Calculated properties

According to r²SCAN+rVV10, a free-standing (101) film of 8 cation layers cut from polar orthorhombic (Pca21) Hf0.5Zr0.5O2 (polar axis c, Hf and Zr in alternate planes, with 1 × (O²⁻ added on the positive face and O²⁻ taken off on the negative face) per 37 Å² cell) (remark: not checked against measurements; it may have no barrier to the lower form; only metastable) has an effective coordination number (ECN) in cation layer 7, counting from the positively polarised face of 6.2 and an effective coordination number (ECN) in cation layer 8, counting from the positively polarised face of 4.6.
According to r²SCAN+rVV10, a vacuum-separated ZrO₂ (011) slab containing 8 cation planes and constructed from the non-centrosymmetric orthorhombic structure (space group Pca2_1) (polar axis c, with 1 × (O²⁻ added on the positive face and O²⁻ taken off on the negative face) per 38 Å² cell) (remark: not checked against measurements; it may have no barrier to the lower form; only metastable) has an effective coordination number (ECN) in cation layer 7, counting from the positively polarised face of 6.2 and an effective coordination number (ECN) in cation layer 8, counting from the positively polarised face of 4.8.
According to r²SCAN+rVV10, a vacuum-separated HfO₂ (011) slab containing 8 cation planes and constructed from the non-centrosymmetric orthorhombic structure (space group Pca2_1) (polar along c, added OH⁻/H⁺ ion pairs at 1 per 37 Å² cell, anion on the positive face and cation on the negative) (remark: not checked against measurements) has an effective coordination number (ECN) in cation layer 7, counting from the positively polarised face of 6.9 and an effective coordination number (ECN) in cation layer 8, counting from the positively polarised face of 5.3.